{"formula": "surface of dried amorphous SiO2, with exposed Si atoms under strain and 1.4 free OH per square nanometre", "case": "C atom (bonded to 3 H and C; 0.4 Å above the adsorbate-free surface's top heavy atom) of intact adsorbed SiMe3(NEt2), coverage 0.69 per nm²", "xc": "r2SCAN ΔSCF on r2SCAN+rVV10 geometries", "remark": "not checked against measurements; one small patch, and a learned potential made the glass; the surface is metastable, as it has a lower form", "core-level C 1s binding-energy shift (relative to C bonded to 3 H and C in gaseous SiMe3(NEt2)) [eV]": 0.28, "initial-state part of the C 1s shift (relative to C bonded to 3 H and C in gaseous SiMe3(NEt2)) [eV]": 1.02, "final-state (screening) part of the C 1s shift (relative to C bonded to 3 H and C in gaseous SiMe3(NEt2)) [eV]": -0.74}
{"formula": "clean Ru(0001) surface", "case": "C atom (bonded to 3 H and S) of intact adsorbed MeSO3H, coverage 0.99 per nm²", "xc": "r2SCAN ΔSCF on r2SCAN+rVV10 geometries", "remark": "not checked against measurements; at best metastable, as a reacted form is lower; the hole is probably overscreened in this small cell; a charge-transfer final state, so the main line may lie higher", "core-level C 1s binding-energy shift (relative to C bonded to 3 H and S in gaseous MeSO3H, after adding the adsorbate-free surface's work function) [eV]": -0.07, "final-state (screening) part of the C 1s shift (relative to C bonded to 3 H and S in gaseous MeSO3H, after adding the adsorbate-free surface's work function) [eV]": -1.76}
{"formula": "fluorinated m-HfO2(-111) at a coverage of 18.3 F atoms nm⁻²", "case": "C atom (bonded to H, O and 2 C) of intact adsorbed iPrOH, coverage 0.76 per nm²", "xc": "PBEsol ΔSCF on r2SCAN+rVV10 geometries", "remark": "not checked against measurements; the surface is metastable, as it has a lower form; a bond of the surface opens", "core-level C 1s binding-energy shift (relative to C bonded to H, O and 2 C in gaseous iPrOH) [eV]": 0.51}
{"formula": "clean α-Al2O3(0001) surface", "case": "C atom (bonded to 2 O, and to O of the surface) of intact adsorbed CO2, coverage 0.73 per nm²", "xc": "r2SCAN ΔSCF on r2SCAN+rVV10 geometries", "remark": "not checked against measurements; less sure, as electrons probably drifted into a level that the hole pulls down", "C 1s chemical shift referenced to the carbon atom bonded to 2 O in the free CO2 molecule [eV]": -1.79, "core-hole screening part of the C 1s CLS relative to C coordinated to 2 O in an isolated CO2 molecule [eV]": -2.59}
{"formula": "Mo(110), with half a layer of O in threefold hollows (2×1)", "case": "C atom (in CH3O3S; bonded to 3 H and S) of reacted MeSO3H (split into CH3O3S (on Mo) and H (on O)), coverage 0.89 per nm²", "xc": "r2SCAN ΔSCF on r2SCAN+rVV10 geometries", "remark": "not checked against measurements; other products may be lower; the hole is probably overscreened in this small cell", "core-level C 1s binding-energy shift (relative to C bonded to 3 H and S in gaseous MeSO3H, after adding the adsorbate-free surface's work function) [eV]": -0.83, "final-state (screening) part of the C 1s shift (relative to C bonded to 3 H and S in gaseous MeSO3H, after adding the adsorbate-free surface's work function) [eV]": -1.78}